PBE0-D3(BJ)//ωB97X-D3(BJ) predicts that the gas-phase ion-pair formation e⁻ + Sc(SMe)3 → Sc(SMe)2⁺ + SMe⁻ + e⁻ (remark: not checked against measurements) has a 0 K thermochemical threshold energy of 8.04 eV.